Calculated properties

We ran HISS on C_i near the SiO2/4H-SiC(0001) and (000-1) interfaces (structure model 3) (1.5 Å deep in the 4H-SiC from interface 1, Si face (0001) in contact with SiO2, bonds to 2 C + 1 Si in charge state +2, to 1 C + 3 Si in charge state -2) (remark: one site in one model; the defect moves or rebonds away from this site; its depth differs with its charge; the same calculation in HSE06 missed its lab check) and found that its E_t − E_v (+2/+1), 4H-SiC is 0.44 eV and its E_t − E_v (+1/0), 4H-SiC is 1.44 eV.